Q: What does DFT-HSE06 give for Na2Si3O7 (Cmc21)?
A: The computed smallest direct band-gap energy E_g,dir is 6.65 eV.